Calculated properties

With PBE0-D3(BJ), we obtain for gaseous Nb(NtBu)(NMe2)3 a molecular dipole of 0.88 D, a highest occupied molecular orbital eigenvalue, ε_HOMO of -5.56 eV, a calculated E_gap (HOMO-LUMO) of 5.28 eV, a zero-point vibrational correction of 974.9 kJ/mol, a standard entropy S° at 298 K of 638 J/(mol K) and a harmonic wavenumber of the strongest infrared band of 2968 cm^-1. With ωB97X-D3(BJ), we obtain for gaseous GeCl3 a μ_tot of 1.22 D. Calculations on gaseous Ir2(C3H3N2)2(CO)4 (C3H3N2 has SMILES c1cn[n-]c1) (from the crystal with space group Pnma, 4 formula units per primitive cell, hypothetical packing copied from the Rh analogue) with rev-vdW-DF2 yield a total dipole moment μ_tot of 3.87 D, a mean r(Ir–C) of 1.863 Å and a mean r(Ir–N) of 2.077 Å. With ωB97M-V without VV10//ωB97X-D3(BJ), we obtain for gaseous NFBr (name: bromofluoronitrogen) a μ_tot of 0.98 D. Calculations on gaseous Al(OSiH2OSiH2OH)(CH3CH(CH3)O)(CH3) with ωB97X-D3(BJ) yield a μ_tot of 1.92 D. Calculations on gaseous Hf(OSiH3)(MeCp)2(CH3) with ωB97X-D3(BJ) yield a μ_tot of 2.35 D. With ωB97X-D3(BJ), we obtain for gaseous Ru(acac)2(CO)2 (acac: acetylacetonate) a μ_tot of 2.99 D. With PBE0-D3(BJ), we obtain for gaseous InH3(AsH3) a molecular dipole of 3.15 D, a highest occupied molecular orbital eigenvalue, ε_HOMO of -7.67 eV, a calculated E_gap (HOMO-LUMO) of 6.66 eV, a zero-point vibrational correction of 108.4 kJ/mol, a standard entropy S° at 298 K of 339 J/(mol K) and a harmonic wavenumber of the strongest infrared band of 597 cm^-1. Calculations on gaseous Rh(EtCp)(CO)2 (name: dicarbonyl(ethylcyclopentadienyl)rhodium) with ωB97M-V without VV10//ωB97X-D3(BJ) yield a μ_tot of 2.68 D. Calculations on gaseous MoOF4 (name: tetrafluorooxomolybdenum) with ωB97M-V without VV10//ωB97X-D3(BJ) yield a μ_tot of 0.24 D. With scalar-relativistic r2SCAN, we obtain for a two-atom system of uncharged Ar and Re in free space (positive sign corresponds to δ+ on Re, lowest electronic state obtained) a dipole moment function μ(R) at R = 3.5 Å of -0.55 D. With scalar-relativistic r2SCAN, we obtain for a two-atom system of uncharged Si and Mn in free space (positive sign corresponds to δ+ on Mn, lowest electronic state obtained) a dipole moment function μ(R) at R = 1 Å of 2.47 D, a dipole moment function μ(R) at R = 1.1 Å of 2.48 D, a dipole moment function μ(R) at R = 1.2 Å of 1.54 D, a dipole moment function μ(R) at R = 1.3 Å of -0.19 D, a dipole moment function μ(R) at R = 1.4 Å of 0.47 D and a dipole moment function μ(R) at R = 1.5 Å of 1.08 D. With ωB97M-V without VV10//ωB97X-D3(BJ), we obtain for gaseous TaMeCl (name: chloro(methyl)tantalum) (remark: a ground state's spin is unsure) a μ_tot of 1.90 D. Calculations on a two-atom system of uncharged Ti and Fe in free space (positive sign corresponds to δ+ on Fe, lowest electronic state obtained) with scalar-relativistic r2SCAN yield a dipole moment function μ(R) at R = 0.2 Å of 1.50 D, a dipole moment function μ(R) at R = 0.25 Å of -2.27 D, a dipole moment function μ(R) at R = 0.3 Å of -2.45 D, a dipole moment function μ(R) at R = 0.35 Å of -2.58 D, a dipole moment function μ(R) at R = 0.4 Å of 0.43 D and a dipole moment function μ(R) at R = 0.45 Å of 2.61 D. Calculations on a two-atom system of uncharged C and Hg in free space (positive sign corresponds to δ+ on Hg, lowest electronic state obtained) with scalar-relativistic r2SCAN yield a dipole moment function μ(R) at R = 1.8 Å of 2.56 D and a dipole moment function μ(R) at R = 2 Å of 2.58 D. With ωB97M-V without VV10//ωB97X-D3(BJ), we obtain for gaseous C2F3I (name: trifluoroiodoethylene) a μ_tot of 0.95 D.